Computed values

According to DFT-PBEsol, the 4-formula-unit SrTiO3 perovskite supercell with 1 Hf substituted for Ti ((001) film at -3% biaxial strain, space group P4, pseudocubic axes a ≤ b) (remark: the same calculation in PBEsol on the r2SCAN+rVV10 structure missed its lab check; for one orientation of the dopants) has an optical dielectric constant ε_opt (E ∥ a) of 5.67, an ε∞ along b of 5.67 and a high-frequency dielectric constant along c of 5.31.

According to DFT (LDA), anatase TiO2 with 1 Zn for Ti and 2 interstitial H in 8 formula units (lowest arrangement found, stress-free, space group P1, the ideal anatase cell's axes a ≤ b) (remark: the same calculation in PBEsol on the r2SCAN+rVV10 structure missed its lab check) has an optical dielectric constant ε_opt (E ∥ a) of 6.57, an ε∞ along b of 6.58 and a high-frequency dielectric constant along c of 5.64.

At the DFT (LDA) level, perovskite SrZrO3 ((111) film at -2% biaxial strain, space group P21/c, pseudocubic axes a ≤ b ≤ c) (remark: the same calculation in PBEsol on the r2SCAN+rVV10 structure missed its lab check) shows an optical dielectric constant ε_opt (E ∥ a) of 4.65, an ε∞ along b of 4.68 and a high-frequency dielectric constant along c of 4.68.

According to PBEsol on r2SCAN+rVV10 geometries, the 8-formula-unit BaZrO3 perovskite supercell with 2 Ca substituted for Ba (one quasi-random cell, stress-free, space group Pmm2, pseudocubic axes a ≤ b ≤ c) (remark: this method missed its lab check) has an optical dielectric constant ε_opt (E ∥ a) of 4.88, an ε∞ along b of 4.87 and a high-frequency dielectric constant along c of 4.92.

According to DFT (LDA), anatase (TiO2)_16 containing 1 substitutional Hf at Ti positions (stress-free, space group P-4m2, the ideal anatase cell's axes a ≤ b) (remark: the same calculation in PBEsol on the r2SCAN+rVV10 structure missed its lab check) has an optical dielectric constant ε_opt (E ∥ a) of 6.70, an ε∞ along b of 6.70 and a high-frequency dielectric constant along c of 6.10.

According to PBEsol on r2SCAN+rVV10 geometries, anatase (TiO2)_8 containing 2 substitutional Si at Ti positions (one quasi-random cell, stress-free, space group C2/m, the ideal anatase cell's axes a ≤ b) (remark: this method missed its lab check) has an optical dielectric constant ε_opt (E ∥ a) of 5.92, an ε∞ along b of 6.00 and a high-frequency dielectric constant along c of 5.75.

At the DFT-PBEsol level, rutile TiO2 with 1 Y for Ti and 1 F for O in 8 formula units (lowest arrangement found, stress-free, space group Cm, the ideal rutile cell's axes a ≤ b) (remark: the same calculation in PBEsol on the r2SCAN+rVV10 structure missed its lab check) shows an optical dielectric constant ε_opt (E ∥ a) of 5.98, an ε∞ along b of 5.98 and a high-frequency dielectric constant along c of 6.80.

At the DFT (LDA) level, rutile-structured TiO2 with 2 yttrium substituted for titanium and 2 interstitially incorporated hydrogen per 8 formula units (lowest arrangement found, stress-free, space group Ima2, the ideal rutile cell's axes a ≤ b) (remark: the same calculation in PBEsol on the r2SCAN+rVV10 structure missed its lab check) shows an optical dielectric constant ε_opt (E ∥ a) of 5.78, an ε∞ along b of 5.78 and a high-frequency dielectric constant along c of 6.23.

At the DFT-PBEsol level, the 8-formula-unit CaTiO3 perovskite supercell with 1 Mg substituted for Ca (stress-free, space group Pm, pseudocubic axes a ≤ b ≤ c) (remark: the same calculation in PBEsol on the r2SCAN+rVV10 structure missed its lab check) shows an optical dielectric constant ε_opt (E ∥ a) of 6.25, an ε∞ along b of 6.17 and a high-frequency dielectric constant along c of 5.93.

According to DFT-PBEsol, Sr4Ti3O10 in the Ruddlesden-Popper structure with lanthanum on strontium sites and aluminum on titanium sites (1 La and 1 Al in 2 formula units) (lowest arrangement found, stress-free, space group C2, the ideal Ruddlesden-Popper cell's axes a ≤ b) (remark: the same calculation in PBEsol on the r2SCAN+rVV10 structure missed its lab check; its symmetry isn't settled) has an optical dielectric constant ε_opt (E ∥ a) of 5.50, an ε∞ along b of 5.42 and a high-frequency dielectric constant along c of 5.25.

According to DFT-PBEsol, anatase TiO2 co-doped with 1 Sc on Ti and 1 Cl on O sites per 8 formula units (lowest arrangement found, stress-free, space group P1, the ideal anatase cell's axes a ≤ b) (remark: the same calculation in PBEsol on the r2SCAN+rVV10 structure missed its lab check; functionals give different space groups) has an optical dielectric constant ε_opt (E ∥ a) of 6.37, an ε∞ along b of 6.18 and a high-frequency dielectric constant along c of 6.03.

At the DFT (LDA) level, rock-salt-structured MgO with Mg-site Be substitution (4 in 16 f.u.) (lowest arrangement found, stress-free, space group Pmn21, pseudocubic axes a ≤ b ≤ c) (remark: the same calculation in PBEsol on the r2SCAN+rVV10 structure missed its lab check) shows an optical dielectric constant ε_opt (E ∥ a) of 3.09, an ε∞ along b of 3.09 and a high-frequency dielectric constant along c of 3.10.